Simulation summary

formula & symmetry & method & shortest center-to-vertex distance in the Na coordination polyhedron [angstrom] & first-shell Na bond distance (max.) [angstrom] \\
\hline
NaFeO2 & C2/m & PBE & 2.386 & 2.400 \\
Na$_{4}$SiGeO$_{6}$ & Cm & PBE & 2.308 & 2.656 \\
NaAgIn2S4 & C2/m & PBEsol & 2.796 & 2.869 \\